Compound  Space group  Method  Remark  Energy of mixing ΔE_mix (reference states: Pb₅S₂Se₃ and Sn₅S₂Se₃, both in space group Immm) [meV per atom]
Sn4PbS2Se3  Imm2  HSE06  doubtful: the cell and its end members may not have kept one structure  -2.507